Simulation summary

Compound & Case & Method & Mixing enthalpy ΔH$_{mix}$ with respect to VReS$_4$ and VReSe$_4$ in the same 2D structure [meV per atom] \\
\hline
ReVSeS$_3$ & 2D sheet & PBE & 2.149 \\